First-principles data

- L12 NiPt3 [Pm-3m]: DFT-PBEsol phonon-limited resistivity along the most conductive direction at room temperature 10.77 uOhm cm, absolute value of the average spin polarisation of the phonon-limited current 0.00 %, maximum current spin polarization in any direction (electron–phonon scattering only) 0.00 %
- MgZr3Zn4 [No. 139]: DFT (r2SCAN) phonon-limited resistivity along the most conductive direction at room temperature 31.24 uOhm cm